Calculations on Re2AuNaO8 (#82) (at p = 3 GPa) with DFT-PBEsol yield an average volume per atom of 12.9 A^3/atom.
With MACE-MPA-0+D3(BJ) (machine-learned potential), we obtain for HgCu2SiSe4 (#82) a lowest zone-centre optic mode frequency (negative when imaginary) of 41.48 cm-1.
Calculations on MgFBr (#194) (+1.2% uniaxial strain parallel to [1-100]) with DFT-PBEsol yield an average electron effective mass of 0.37 m_0.
With MACE-MPA-0 (machine-learned potential), we obtain for NbScC2 (#166) an average volume per atom of 12.0 A^3/atom.